| crystal | functional | remark | result |
|---|---|---|---|
| a single Cu adatom on Ru(0001) under 1.5% of biaxial tension | transition-state theory on PBEsol with r2SCAN+rVV10's prefactor | not checked against measurements | hop frequency per pathway in the easiest direction at 25 °C 9.7e+09 s⁻¹; hop frequency per pathway in the easiest direction at 100 °C 2.9e+10 s⁻¹; hop frequency per pathway in the easiest direction at 250 °C 9.9e+10 s⁻¹ |
| a single Ta adatom on Cu(111) | transition-state theory on r2SCAN+rVV10 | this method missed its lab check on barriers; only a scale, as the barrier is under 3 kT | hop frequency per pathway in the easiest direction at 25 °C 5.9e+11 s⁻¹; hop frequency per pathway in the easiest direction at 100 °C 7.3e+11 s⁻¹; hop frequency per pathway in the easiest direction at 250 °C 9.3e+11 s⁻¹; hop frequency per pathway in the easiest direction at 400 °C 1.1e+12 s⁻¹ |